Simulation summary

Within optB88-vdW, cubic Pt1 Zn7 (space group Fm-3m) is found to have an average DOS within approximately ±0.4 eV of the Fermi level of 0.300 states/eV per atom. Within TM, Sn(Pd) in orthorhombic Pd2 Ta1 (space group Immm) (substitution level 1/18) is found to have an average DOS within approximately ±0.4 eV of the Fermi level of 0.539 states/eV per atom. A neutral Ta vacancy (14-fold site) in TiTa (space group P4/mmm) (32-atom cell) was studied in r2SCAN meta-GGA, where its average DOS within approximately ±0.4 eV of the Fermi level equals 1.411 states/eV per atom. Within DFT (PBEsol), tetragonal Ag1 Si1 Sr1 (space group I-4m2) is found to have an average DOS within approximately ±0.4 eV of the Fermi level of 0.540 states/eV per atom. Au(Mg) in cubic Cu1 La1 Mg1 Zn1 (space group F-43m) (substitution level 1/8) was studied in HSEsol, where its average DOS within approximately ±0.4 eV of the Fermi level equals 0.453 states/eV per atom. In(Sn) in cubic Sn1 Ti3 (space group Pm-3m) (substitution level 1/8) was studied in HSE06 hybrid DFT, where its average DOS within approximately ±0.4 eV of the Fermi level equals 0.901 states/eV per atom. V(Ta)[0] (next to 1 Nb, 8 Ru, 4 Ta and 1 Ti) in tetragonal Nb3 Ru6 Ta2 Ti1 (space group I4mm) (supercell of 24 atoms) was studied in r2SCAN meta-GGA (remark: doubtful: the average over energy may be far from the value at the Fermi level itself, and can even change the other way), where its average DOS within approximately ±0.4 eV of the Fermi level equals 0.671 states/eV per atom. Within optB86b-vdW, N substituting for Se in Ni3In2Se2 (space group R-3m) (1 in 8) is found to have an average DOS within approximately ±0.4 eV of the Fermi level of 0.498 states/eV per atom.